Calculated properties

We ran HSE06 on the (001) surface plane of Ag2CuTaTe4 [P-42m] (half a plane of Cu termination above 2 Te, from the bulk band edges) and found that its E_vac − E_CBM is 3.04 eV.
When Te on Cd's site in zinc-blende CdTe [F-43m] is calculated with HSE06 (remark: further charges may be stable), the zero-phonon energy for electron capture at a centre of charge +1 is 1.08 eV, the reorganisation energy λ for electron capture by a centre of charge +1 is 0.42 eV, the mean phonon energy Eph for capture of an electron by the +1 charge state is 14 meV, the classical CC-diagram barrier to nonradiative electron trapping by a defect of charge +1 is 0.26 eV, the luminescence band maximum for radiative capture of an electron by the defect with charge +1 is 0.66 eV and the FWHM at 300 K of the luminescence from electron capture by a centre of charge +1 is 0.35 eV.
When the (01-12) surface plane of BaAg6F12 [R-3m] (2 F (out of AgF2) termination above Ag (out of AgF2) and 2 F) is calculated with r²SCAN, the displacement of surface fluorine atoms away from the middle of the slab is -0.28 angstrom.
We ran r2SCAN+rVV10 with HSE06 band edges on V_Sb in wurtzite gallium antimonide and found that its (1-/0) CTL above the VBM is 0.02 eV, its (1-/0) CTL below the CBM is 0.72 eV, its (2-/1-) CTL above the VBM is 0.09 eV, its (2-/1-) CTL below the CBM is 0.65 eV, its (3-/2-) CTL above the VBM is 0.20 eV and its (3-/2-) CTL below the CBM is 0.54 eV.